First-principles data

amorphous SiO₂ with a surface F density of 4.1 nm⁻², reaction F* + MoOCl4 → Cl* + MoOFCl3, 1.45 nm² surface unit cell, gas-phase pressure of 10 Pa | transition-state theory on rev-vdW-DF2//r2SCAN+rVV10 (remark: this method missed its lab check on sticking probabilities; a higher saddle may lie on the way; one patch of a glass that a learned potential made; the slab has a lower form) | log10 of the net rate per site in s⁻¹, ignoring competing reactions (150 °C): -9.7 | log10 of the net rate per site in s⁻¹, ignoring competing reactions (250 °C): -8.0 | log10 of the net rate per site in s⁻¹, ignoring competing reactions (350 °C): -6.9 | log10 of the net rate per site in s⁻¹, ignoring competing reactions (450 °C): -6.0
bare Ru(0001) surface, reaction [C4H9S]* + HfCp2Me2 → Me* + [C4H9S]Hf(C5H5)2Me (HfCp2Me2 = bis(cyclopentadienyl)dimethylhafnium) at a full inhibitor layer of butanethiol (bound by BuSH → C4H9S* + ½ H2; 5.7 per nm²), 1.57 nm² surface unit cell, gas-phase pressure of 10 Pa | transition-state theory on rev-vdW-DF2//r2SCAN+rVV10 (remark: not checked against measurements; an inhibitor lifts off the surface, over an unknown barrier; from a constrained structure, not a true saddle; the final products' energy is unknown; with estimated vibrations) | log10 of the net rate per site in s⁻¹, ignoring competing reactions (150 °C): -78.2 | log10 of the net rate per site in s⁻¹, ignoring competing reactions (250 °C): -63.9 | log10 of the net rate per site in s⁻¹, ignoring competing reactions (350 °C): -54.2
amorphous HfO₂ with a surface F density of 6.7 nm⁻², reaction Ru(tmm)(CO)3 → Ru(tmm)(CO)2* + CO (Ru(tmm)(CO)3 = tricarbonyl(trimethylenemethane)ruthenium) at a full inhibitor layer of aniline (bound by aniline → aniline*; 3.3 per nm²), less one molecule per cell,, 1.19 nm² surface unit cell, gas-phase pressure of 10 Pa | transition-state theory on rev-vdW-DF2//r2SCAN+rVV10 (remark: not checked against measurements; one patch of a glass that a learned potential made; the slab has a lower form; with estimated vibrations) | log10 of the net rate per site in s⁻¹, ignoring competing reactions (150 °C): -17.5 | log10 of the net rate per site in s⁻¹, ignoring competing reactions (250 °C): -14.4 | log10 of the net rate per site in s⁻¹, ignoring competing reactions (350 °C): -12.2
bare Mo(110), reaction [C5H13O2Si]* + Mo(CO)6 → [C5H13O2Si]Mo(CO)5* + CO at a full inhibitor layer of trimethoxy(propyl)silane (bound by Si(nPr)(OMe)3 → SiC5H13O2* + CH2O* + ½ H2; 2.0 per nm²), 1.54 nm² cell, gas at 10 Pa | transition-state theory on rev-vdW-DF2//r2SCAN+rVV10 (remark: not checked against measurements; from a constrained structure, not a true saddle; the top may be a constrained point on the way into the layer; with estimated vibrations) | log10 of the net rate per site in s⁻¹, ignoring competing reactions (150 °C): -8.5 | log10 of the net rate per site in s⁻¹, ignoring competing reactions (250 °C): -7.7 | log10 of the net rate per site in s⁻¹, ignoring competing reactions (350 °C): -6.9